DFT results

HSE06 hybrid DFT predicts that an Al atom occupying a Zn lattice site (AlZn) in zinc(II) selenide (ZnSe) (with the pure elements as reservoirs) (remark: not checked against measurements) has a formation energy ΔEf with the Fermi level at the center of the bandgap of -0.36 eV, a ground-state defect charge for EF − EV = Eg/2 of 1 e and an E_form at the VBM (q = +1) of -1.57 eV. HSE06 hybrid DFT predicts that a vanadium atom occupying a Ga lattice site in gallium(III) arsenide (GaAs) (with the pure elements as reservoirs) (remark: a hybrid suits this metal reservoir poorly; not checked against measurements) has a formation energy ΔEf with the Fermi level at the center of the bandgap of 0.31 eV, a ground-state defect charge for EF − EV = Eg/2 of 0.00 e, an E_form at the VBM (q = 0) of 0.31 eV and an E_form at the VBM (q = -1) of 1.55 eV. r²SCAN+rVV10 with HSE06 band edges predicts that Te on S's site in 2H-WS2 (P63/mmc) (with the pure elements as reservoirs) (remark: not converged with the cell's size; not checked against measurements) has a formation energy ΔEf with the Fermi level at the center of the bandgap of 1.50 eV and a ground-state defect charge for EF − EV = Eg/2 of 0.00 e. rev-vdW-DF2 with HSE06 band edges predicts that Ni at an interstitial site (Ni_i) in zinc-blende Ge0.5Si0.5 (with the pure elements as reservoirs) (remark: a lower state may be missing; not checked against measurements) has a formation energy ΔEf with the Fermi level at the center of the bandgap of 1.07 eV and a ground-state defect charge for EF − EV = Eg/2 of 0.00 e. r²SCAN with HSE06 band edges gives a Sb atom occupying a Mg lattice site (SbMg) in magnesia (MgO) (with the pure elements as reservoirs) (remark: not checked against measurements) a formation energy ΔEf with the Fermi level at the center of the bandgap of 7.03 eV and a ground-state defect charge for EF − EV = Eg/2 of 1 e. HSE06 hybrid DFT gives Zn at an interstitial site (Zn_i) in indium(III) nitride (InN) (with the pure elements as reservoirs) (remark: an unsure finite-size correction; a lower state may be missing; not checked against measurements) a formation energy ΔEf with the Fermi level at the center of the bandgap of 0.48 eV, a ground-state defect charge for EF − EV = Eg/2 of 2 e and an E_form at the VBM (q = +2) of -0.20 eV. r²SCAN with HSE06 band edges gives a P atom occupying a Ge lattice site (PGe) in alpha-quartz germanium oxide (with the pure elements as reservoirs) (remark: not checked against measurements) a formation energy ΔEf with the Fermi level at the center of the bandgap of -2.44 eV and a ground-state defect charge for EF − EV = Eg/2 of 1 e. HSE06 hybrid DFT gives a Be atom occupying an In lattice site (BeIn) in indium(III) arsenide (InAs) (with the pure elements as reservoirs) (remark: not checked against measurements) a formation energy ΔEf with the Fermi level at the center of the bandgap of 0.89 eV, a ground-state defect charge for EF − EV = Eg/2 of -1 e and an E_form at the VBM (q = -1) of 1.10 eV. rev-vdW-DF2 with HSE06 band edges predicts that a Si atom occupying a Hf lattice site (SiHf) in t-hafnium dioxide (with the pure elements as reservoirs) (remark: not checked against measurements) has a formation energy ΔEf with the Fermi level at the center of the bandgap of 3.18 eV and a ground-state defect charge for EF − EV = Eg/2 of 0.00 e. HSE06 hybrid DFT predicts that an Au atom occupying a Sn lattice site (AuSn) in α-stannous oxide (with the pure elements as reservoirs) (remark: an unsure finite-size correction; not checked against measurements) has a formation energy ΔEf with the Fermi level at the center of the bandgap of 2.14 eV, a ground-state defect charge for EF − EV = Eg/2 of -1 e and an E_form at the VBM (q = -1) of 2.31 eV. r²SCAN+rVV10 with HSE06 band edges predicts that Ag on W's site in 2H-WSe2 (P63/mmc) (with the pure elements as reservoirs) (remark: a lower state may be missing; not checked against measurements) has a formation energy ΔEf with the Fermi level at the center of the bandgap of 5.31 eV and a ground-state defect charge for EF − EV = Eg/2 of -1 e. r²SCAN with HSE06 band edges gives a Br atom occupying a N lattice site (BrN) in aluminium nitride (AlN) (with the pure elements as reservoirs) (remark: not converged with the cell's size; not checked against measurements) a formation energy ΔEf with the Fermi level at the center of the bandgap of 5.32 eV and a ground-state defect charge for EF − EV = Eg/2 of 2 e. rev-vdW-DF2 with HSE06 band edges predicts that an In atom occupying a Ga lattice site (InGa) in monoclinic gallia (on the 4i site with 6 O neighbours at a mean 2.00 Å, with the pure elements as reservoirs) (remark: not checked against measurements) has a formation energy ΔEf with the Fermi level at the center of the bandgap of 1.16 eV and a ground-state defect charge for EF − EV = Eg/2 of 0.00 e. rev-vdW-DF2 with HSE06 band edges gives a Na substitutional (NaSi) in elemental silicon (Si) (with the pure elements as reservoirs) (remark: not checked against measurements) a formation energy ΔEf with the Fermi level at the center of the bandgap of 3.65 eV and a ground-state defect charge for EF − EV = Eg/2 of 0.00 e. r²SCAN with HSE06 band edges gives a C atom occupying a Zn lattice site (CZn) in dizinc stannate (Zn2SnO4) (P4122) (on the 4a site with 6 O neighbours at a mean 2.13 Å, with the pure elements as reservoirs) (remark: a lower state may be missing; not checked against measurements) a formation energy ΔEf with the Fermi level at the center of the bandgap of 2.10 eV and a ground-state defect charge for EF − EV = Eg/2 of 2 e. r²SCAN+rVV10 with HSE06 band edges predicts that C on Sb's site in AlSb (F-43m) (with the pure elements as reservoirs) (remark: not checked against measurements) has a formation energy ΔEf with the Fermi level at the center of the bandgap of 1.66 eV and a ground-state defect charge for EF − EV = Eg/2 of -1 e. r²SCAN with HSE06 band edges gives a Ta atom occupying an Y lattice site (TaY) in rhombohedral yttrium oxide fluoride (R-3m) (with the pure elements as reservoirs) (remark: not checked against measurements) a formation energy ΔEf with the Fermi level at the center of the bandgap of 3.03 eV and a ground-state defect charge for EF − EV = Eg/2 of 2 e. rev-vdW-DF2 with HSE06 band edges gives a W atom occupying a Ce lattice site (WCe) in cubic cerium(IV) oxide (with the pure elements as reservoirs) (remark: not checked against measurements) a formation energy ΔEf with the Fermi level at the center of the bandgap of 3.50 eV and a ground-state defect charge for EF − EV = Eg/2 of 2 e. HSE06 hybrid DFT gives interstitial B in cubic Y2O3 (Ia-3) (with the pure elements as reservoirs) (remark: a lower state may be missing; not checked against measurements) a formation energy ΔEf with the Fermi level at the center of the bandgap of -0.45 eV, a ground-state defect charge for EF − EV = Eg/2 of 3 e, an E_form at the VBM (q = +3) of -8.93 eV, an E_form at the VBM (q = +1) of -0.94 eV, an E_form at the VBM (q = 0) of 3.68 eV and an E_form at the VBM (q = -1) of 8.61 eV. HSE06 hybrid DFT predicts that C at an interstitial site (C_i) in gallium(III) antimonide (GaSb) (with the pure elements as reservoirs) (remark: an unsure finite-size correction; a lower state may be missing; not checked against measurements) has a formation energy ΔEf with the Fermi level at the center of the bandgap of 4.77 eV, a ground-state defect charge for EF − EV = Eg/2 of 0.00 e, an E_form at the VBM (q = +1) of 4.63 eV and an E_form at the VBM (q = 0) of 4.77 eV. r²SCAN with HSE06 band edges predicts that an Al atom occupying a Cu lattice site (AlCu) in cuprite (dicopper oxide) (with the pure elements as reservoirs) (remark: not checked against measurements) has a formation energy ΔEf with the Fermi level at the center of the bandgap of -0.93 eV and a ground-state defect charge for EF − EV = Eg/2 of 1 e. r²SCAN with HSE06 band edges gives F at an interstitial site (F_i) in α-aluminium oxide (with the pure elements as reservoirs) (remark: a lower state may be missing; not checked against measurements) a formation energy ΔEf with the Fermi level at the center of the bandgap of 1.28 eV and a ground-state defect charge for EF − EV = Eg/2 of -1 e. rev-vdW-DF2 with HSE06 band edges predicts that interstitial Al in BN (F-43m) (with the pure elements as reservoirs) (remark: a lower state may be missing; the guest may have taken a host atom's site; not checked against measurements) has a formation energy ΔEf with the Fermi level at the center of the bandgap of 12.05 eV and a ground-state defect charge for EF − EV = Eg/2 of 1 e. HSE06 hybrid DFT gives a Rh atom occupying a C lattice site (RhC) in 3C-carborundum (F-43m) (with the pure elements as reservoirs) (remark: a hybrid suits this metal reservoir poorly; not checked against measurements) a formation energy ΔEf with the Fermi level at the center of the bandgap of 2.77 eV, a ground-state defect charge for EF − EV = Eg/2 of 1 e and an E_form at the VBM (q = +1) of 1.66 eV.